a free-standing (100) film of 6 cation layers cut from polar orthorhombic (Pca21) ZrO2 (polar axis c, 1×2 cell, bare, doped with 1 Al for Zr and 1 F for O per 51 Å² cell, dopants in the middle layers) was studied in PBEsol on r²SCAN+rVV10 geometries (remark: not checked against measurements; the doped film is only metastable), where its energy of solution per Al ion, corundum and HF taken up, monoclinic ZrO2 and H2O given off equals -0.011 eV per Al and its absolute change in vacuum-level offset upon doping equals 0.05 eV. Within r²SCAN on r²SCAN+rVV10 geometries, an isolated slab with 6 metal-atom layers built from bulk P21/c HfO2 in the (111) orientation (bare, doped with 1 Al for Hf and 1 interstitial H per 49 Å² cell, dopants in the middle layers) (remark: not checked against measurements) is found to have a dopant solution energy (sources: corundum and H2O, sink: monoclinic HfO2) of 1.038 eV per Al and an absolute change in vacuum-level offset upon doping of 0.20 eV. Within one-shot HSE06 on r²SCAN+rVV10 orbitals and geometries, a free-standing (10-10) film of 6 cation layers cut from wurtzite (P63mc) GaN (2×1 cell, bare, doped with 1 Al for Ga per 33 Å² cell, dopants in the second cation layer) (remark: not checked against measurements) is found to have a solution energy (taking up wurtzite AlN and giving off wurtzite GaN) of 0.037 eV per Al. Within one-shot HSE06 on r²SCAN+rVV10 orbitals and geometries, the 6-cation-layer rutile (P42/mnm) TiO2(110) slab in vacuum (2x1 cell, bare film, Al-doped at 2 Ti sites with 1 O vacancy, cell area 38 Å², dopants in the 2nd cation layer) (remark: not checked against measurements) is found to have a solution energy (taking up corundum and giving off rutile TiO2) of 0.944 eV per Al.